Simulation summary

crystal	symmetry	case	method	remark	result
RhZnSb	#216	-	HSE06 hybrid DFT	-	N(E) within ~0.4 eV of E_F 0.436 states/eV per atom
L12 VCo3	-	Ag dopant on a Co site, site fraction 1/24	r2SCAN meta-GGA	-	N(E) within ~0.4 eV of E_F 0.817 states/eV per atom
β-WP2	-	Se dopant on a W site, site fraction 1/12	mBEEF	-	N(E) within ~0.4 eV of E_F 0.177 states/eV per atom
LaAu7Zn5	#5	-	N12	-	N(E) within ~0.4 eV of E_F 0.375 states/eV per atom
CoAlGe	#129	-	DFT-LDA	-	N(E) within ~0.4 eV of E_F 0.587 states/eV per atom; largest local magnetic moment (spin contribution) 0.001 μ_B; spin polarization near E_F 8.68 %
Zr4CoPd	P4/mcc	-	DFT (PBEsol)	-	N(E) within ~0.4 eV of E_F 1.135 states/eV per atom
Ni9Hf7Ti2	#8	-	WC	-	N(E) within ~0.4 eV of E_F 0.994 states/eV per atom
CuAuSn	I4/mmm	-	TM	-	N(E) within ~0.4 eV of E_F 0.305 states/eV per atom
ScZn2Ga2	#139	Tl dopant on a Ga site, site fraction 1/10	GAM	-	N(E) within ~0.4 eV of E_F 0.305 states/eV per atom
BaMgAg2In2	C2/m	-	r2SCAN+SOC	-	N(E) within ~0.4 eV of E_F 0.475 states/eV per atom
Ni3GeSe4	#38	-	HSE12	-	N(E) within ~0.4 eV of E_F 0.476 states/eV per atom
ScRuPtSn	#119	neutral Sc antisite on the Sn site, supercell size: 32 atoms	rev-vdW-DF2	-	N(E) within ~0.4 eV of E_F 0.329 states/eV per atom
Pd2InGa	#123	-	r2SCAN meta-GGA	-	N(E) within ~0.4 eV of E_F 0.318 states/eV per atom
Pd12InSb3	P4/mmm	Si substituting for Sb (site 1 of 2), 1 in 6	LDA (VWN)	-	N(E) within ~0.4 eV of E_F 0.417 states/eV per atom
Ti5Au2Al	#139	neutral Au-site vacancy, supercell size: 32 atoms	DFT (PBEsol)	-	N(E) within ~0.4 eV of E_F 1.121 states/eV per atom
Si5C	#8	-	N12	-	N(E) within ~0.4 eV of E_F 0.068 states/eV per atom
Hf6VSb2	P31m	neutral Hf-on-Sb antisite, 27-atom cell	SCAN+rVV10	-	N(E) within ~0.4 eV of E_F 0.837 states/eV per atom
Co3NiIn12	#38	-	r2SCAN meta-GGA	doubtful: the average over energy may be far from the value at the Fermi level itself, and can even change the other way	N(E) within ~0.4 eV of E_F 0.433 states/eV per atom
IrAl3	#194	Sb dopant on an Ir site, doped with 5.56% antimony	HSE06 hybrid DFT	-	N(E) within ~0.4 eV of E_F 0.192 states/eV per atom
Ag4CuIn	Cm	neutral In vacancy (13-fold site), 36-atom cell	HSE06 hybrid DFT	-	N(E) within ~0.4 eV of E_F 0.238 states/eV per atom
SrGaBi	#62	neutral Bi-site vacancy, supercell size: 24 atoms	HSE06 hybrid DFT	-	N(E) within ~0.4 eV of E_F 0.209 states/eV per atom
6R-TaSe2	-	Ca dopant on a Ta site (site 2 of 2), site fraction 1/8	optPBE-vdW	-	N(E) within ~0.4 eV of E_F 0.508 states/eV per atom
Pb2Si	#225	-	DFT (PBEsol)	doubtful	N(E) within ~0.4 eV of E_F 0.475 states/eV per atom
Pt24HfIn15	#187	-	DFT (PBEsol)	-	N(E) within ~0.4 eV of E_F 0.243 states/eV per atom